First-principles data

r²SCAN+D3(BJ) predicts that K<sub>2</sub>SrTa<sub>2</sub>O<sub>7</sub> [#139] has a lowest zone-center optical phonon frequency (negative if imaginary) of 68.51 cm^-1, a ⟨ε<sub>∞</sub>⟩ of 3.849, a polarization-averaged long-wavelength refractive index of 1.962 and an extraordinary minus ordinary refractive index of -0.107.

PBEsol gives InGa2AsSb2 [P3m1] (-1.5% biaxial strain in the (10-10) plane) a lowest zone-center optical phonon frequency (negative if imaginary) of 31.07 cm^-1.

SevenNet-l3i5 (machine-learned potential) predicts that Ta<sub>4</sub>Ti<sub>2</sub>C<sub>3</sub> [#157] has a lowest zone-center optical phonon frequency (negative if imaginary) of 126.7 cm^-1.

PET-MAD-S 1.6 (machine-learned potential) gives MoW2N3 [Cm] a lowest zone-center optical phonon frequency (negative if imaginary) of 117.6 cm^-1.

HSE06 gives PdPt3Zn4 [P4/mmm] a lowest zone-center optical phonon frequency (negative if imaginary) of 53.37 cm^-1.

PET-OMAD-S (machine-learned potential) predicts that Hg<sub>3</sub>SeTe<sub>2</sub> [#119] has a lowest zone-center optical phonon frequency (negative if imaginary) of 13.80 cm^-1.

PBEsol gives VFeCoZn [F-43m] a lowest zone-center optical phonon frequency (negative if imaginary) of 224.2 cm^-1.

r2SCAN predicts that Na<sub>2</sub>TaBiO<sub>6</sub> [#146] (biaxially strained by +1.6% in the (0001) plane) has a lowest zone-center optical phonon frequency (negative if imaginary) of 45.82 cm^-1, a ⟨ε<sub>∞</sub>⟩ of 5.246 and a polarization-averaged long-wavelength refractive index of 2.290.